* SrIn2SnO6 (R3): HSE06 hybrid DFT calculated Eg^dir 3.128 eV
* Cs2OsO2Cl4 (C2/m, #12): DFT (PBEsol) ΔHf -1.4 eV/atom
* ScAgCuIn (F-43m, #216), +2% biaxial strain in the (001) plane, other dimensions held: HSE06 hybrid DFT lowest Γ-point phonon frequency excluding acoustic modes (imaginary reported as negative) 93.28 1/cm
* Pb2Zn3S2Se3 (R3m): DFT (PBEsol) effective mass of electrons 0.54 m₀